MgCdZn2Te4 [I-42m] by HSE06 hybrid DFT -> magnetic moment per atom 0.00 μB/atom
Ca7CdZr12O32 [Cm] by r2SCAN meta-GGA -> magnetic moment per atom 0.00 μB/atom
Tl2SnSb [P4mm] by r2SCAN meta-GGA -> magnetic moment per atom 0.00 μB/atom
spinel ZnIn2O4 [Fd-3m] by r2SCANh -> magnetic moment per atom 0.00 μB/atom
Ti4WC5 [R-3m] by r2SCAN meta-GGA -> magnetic moment per atom 0.00 μB/atom
parkerite (Ni3Bi2S2) by r2SCAN meta-GGA -> magnetic moment per atom 0.00 μB/atom
Sc4HfN4 [I4/m] by DFT (PBEsol) -> magnetic moment per atom 0.00 μB/atom
GaOF [P41212] by r2SCAN meta-GGA -> magnetic moment per atom 0.00 μB/atom
Mn5Pd [Cmmm] by r2SCAN meta-GGA -> magnetic moment per atom 0.00 μB/atom
ScSeS [P-1] by r2SCAN meta-GGA -> magnetic moment per atom 0.00 μB/atom
NaRh2Sb [Fm-3m] by r2SCAN+rVV10 -> magnetic moment per atom 0.00 μB/atom
BeNi7Sn8(BO3)16 [R-3] by r2SCAN+U (remark: the magnetic order is undecided) -> magnetic moment per atom 0.03 μB/atom
Tl2WO4 [C2] by r2SCAN meta-GGA -> magnetic moment per atom 0.00 μB/atom
ZnMn2WO6 [R3] by r2SCAN meta-GGA -> magnetic moment per atom 0.00 μB/atom
ScIn15Sb16 [Cm] by r2SCAN+rVV10 -> magnetic moment per atom 0.00 μB/atom
Mg3N2 [Ia-3] by r2SCAN+rVV10 -> magnetic moment per atom 0.00 μB/atom